Computed values

Within HSE06@PBE, Sn2SSe (Pmc21) is found to have a calculated smallest direct gap of 1.196 eV.
beta-yttrium disilicate (110) (C2/m) (10.8 Å film) was studied in PBE0@PBE, where its calculated smallest direct gap equals 6.626 eV.